Formula & Space group & Case & Theory & Remark & Result \\
\hline
AgO₆Sb₃ & P2/m & - & DD-RSH-CAM & - & calculated smallest direct gap 2.776 eV \\
NiPd₄ & I4/mmm & - & MACE-MPA-0 (machine-learned potential) & - & lowest optical phonon at the zone centre (negative if imaginary) 86.94 cm⁻¹ \\
YTiZr & P3m1 & - & SevenNet-l3i5 (machine-learned potential) & - & elastic constant C44 4.84 GPa; Poisson's ratio (Hill average) 0.446; longitudinal speed of sound in a polycrystal 3.974 km/s; transverse speed of sound in a polycrystal 1.239 km/s; elastic Debye temperature 144.8 K \\
AuGaSr₄ & P4/mmm & - & r2SCAN+SOC & - & calculated band gap 0.00 eV \\
ordered GaP₀.₂As₀.₂Sb₀.₆ & R3m & +1.5% uniaxial strain along [11-20] & PBEsol & - & volume 25.8 Å³/atom \\
EuGe2-type barium disilicide & - & at 2 GPa & HSE06 & doubtful & mean Fermi velocity 6.236 10⁵ m/s \\
Ga₂Mg₃O₆ & R3m & -1.6% biaxial strain in the (0001) plane & r²SCAN & - & energy relative to the unstrained cell 5.877 meV/atom; mean in-plane stress, positive in tension -5.491 GPa \\
ordered Ba₀.₅Sr₁.₅CuO₂Se & I4mm & - & LDA & doubtful: it includes the strain energy of another functional's geometry & energy of formation -2.19 eV/atom \\
ordered Ba₀.₇₅Sr₀.₂₅O & Cmmm & - & HSE06 & - & calculated band gap 3.42 eV \\
ordered Sn₀.₄Ge₀.₆ & C2/m & - & HSE06 & - & volume 27.5 Å³/atom \\
Ga2B6N5P3 & P3m1 & - & PET-OMat-S (machine-learned potential) & - & energy of formation -0.29 eV/atom \\
B₂CRh₂Y & I4/mmm & - & AM05+SOC & doubtful: it includes the strain energy of another functional's geometry & energy of formation -0.60 eV/atom \\
ILi₄N & R3̄m & - & HSE06 & - & calculated smallest direct gap 2.921 eV \\
Ag5H4F & R-3m & - & AM05 & doubtful: it includes the strain energy of another functional's geometry & energy of formation 0.03 eV/atom \\
ordered Mg₀.₅Zn₀.₅SnAs₂ & I4̄ & -1% biaxial strain in the (100) plane & r2SCAN+D3(BJ)-ATM & - & energy relative to the unstrained cell 1.337 meV/atom; mean in-plane stress, positive in tension -0.828 GPa \\
CdGaInO₄ & R3m & - & r²SCAN & without LO-TO splitting & top optical phonon 624 cm-1 \\
CuGa₂Ir₂MnTi₂ & P4̄m2 & - & MACE-MPA-0 (machine-learned potential) & - & bulk modulus 170 GPa \\
Zn3SSeTe & Cm & - & r2SCAN+D4 & doubtful: it includes the strain energy of another functional's geometry & energy of formation -0.77 eV/atom \\
half-Heusler BiFeNb & F4̄3m & - & DD-RSH-CAM & - & calculated band gap 1.14 eV \\
AgSbSe & C2/m & - & r2SCAN+D4+SOC & - & calculated band gap 0.00 eV \\
GaAlS3 & Cc & - & SevenNet-0 (machine-learned potential) & - & energy of formation -0.86 eV/atom \\
BaP₂S₈Ti & P3̄ & +3% biaxial strain in the (0001) plane & r²SCAN & - & lowest optical phonon at the zone centre (negative if imaginary) 46.44 cm⁻¹ \\
MgZnP & C2/m & - & mBEEF & - & energy of formation -0.37 eV/atom \\
Cr₂O₆SbSc & R3 & - & r²SCAN & not the ground state & volume 11.1 Å³/atom \\